1. bare Ru(0001), surface Ru atom (bonded to H and 9 Ru, and to Si of the adsorbate; 0.1 Å above the adsorbate-free surface's top heavy atom; one of 2 alike) beside reacted SiH2Cl2 (split into Cl2Si (on Ru) and 2 × H (on Ru)), coverage 0.99 per nm²: r2SCAN on r2SCAN+rVV10 geometries (remark: other products may be lower) Ru Bader charge (ground state) -0.23 e, Bader charge on core-ionised Ru, counting the hole's positive charge -0.51 e